InGaZnO4 in a low-density amorphous state at 5.24 g/cm³, Zn atom (neighbours O at 1.96, 1.99, 2.03 and 2.05 Å; nearest metal In at 3.16 Å; 2.34 Å from the defect) at an O vacancy (charge +2; the missing O was bonded to 2 In and 2 Zn; nearest metals Zn at 2.3 Å, In at 2.5 Å, Zn at 3.1 Å, Ga at 3.3 Å and In at 3.3 Å) by LAK on r2SCAN geometries (remark: such values missed their lab check; a learned potential made the glass) → quadrupole coupling C_Q of ⁶⁷Zn 51.4 MHz, field-gradient asymmetry η 0.03
amorphous SiO2 with 4.1 F per nm², surface F atom (bonded to Si; 0.2 Å below the surface's top heavy atom; one of 6 alike) by r2SCAN+rVV10 (remark: one small patch, and a learned potential made the glass; the surface is metastable, as it has a lower form) → bond length F-Si 1.57 Å